formula, space group, system, theory, remark, result
CsK₂Au₃C₆, "C2/m, monoclinic", -, r²SCAN+rVV10, doubtful, mean electron effective mass 0.40 m_e
BaRhBiO₆, "P3̄1m, trigonal", -, r²SCAN, -, volume 16 Å³/atom
Li3YSb2, P-3m1, -, HSE06, -, density of states within about 0.2 eV of the Fermi level 0.022 states/eV per atom
HfTaSnS₆, "P3m1, trigonal", on the lattice of HfTaSnSe6, OFR2, -, density of states within about 0.2 eV of the Fermi level 0.302 states/eV per atom
CoAl₆Ge₂, "P6̄2m, hexagonal", P-62m order with 42% unlike pairs, HSE06, doubtful: it includes the strain energy of another functional's geometry, formation energy 0.0 eV/atom
BaZn₂As₂, "P3̄m1, trigonal", +2% biaxial strain in the (0001) plane, PBEsol, -, "energy relative to the unstrained cell 5.961 meV/atom; mean in-plane stress, positive in tension 2.057 GPa"
TiCo₂Ge, "Pm3̄m, cubic", -, r²SCAN, -, density of states within about 0.4 eV of the Fermi level 0.358 states/eV per atom; spin polarisation near the Fermi level 79.66 %; largest spin moment on one atom 1.199 μB; energy relative to the Fm-3m order 190.5 meV/atom
Pd₃TeSe₅, "R3, rhombohedral", -, r²SCAN, -, volume 21 Å³/atom
C₂H₂Cl₄, "P2₁/c, monoclinic", at 2 GPa, GW (G0W0@r²SCAN), -, theoretical band gap 8.1 eV
YbAsO₄, "I4₁/amd, tetragonal", +1.5% uniaxial strain along [001], MS0, 4f levels left out, theoretical band gap 4.5 eV
MnCo₂Ge, "Fm3̄m, cubic", +1.6% biaxial strain in the (001) plane, PBEsol, -, volume 11 Å³/atom
RbPbRhF₆, "F4̄3m, cubic", -, WC, -, hole mass (harmonic mean over directions) 5.505 m_e
RuGa₂, "P4/mmm, tetragonal", -, r²SCAN+SOC, -, volume 17 Å³/atom
C₄H₃N₃, "Pc, monoclinic", +1.5% uniaxial strain along [001], r²SCAN+D3(BJ), -, "energy relative to the unstrained cell 0.370 meV/atom; uniaxial stress, positive in tension 0.757 GPa"
IrGe, "P6₃/mmc, hexagonal", -, RPA@r²SCAN, -, energy relative to the Pnma structure 69.20 meV/atom
AgCd₂GaTe₄, "Pm, monoclinic", -, PET-MAD-S 1.6 (machine-learned potential), without LO-TO splitting, highest zone-center phonon frequency 205 cm-1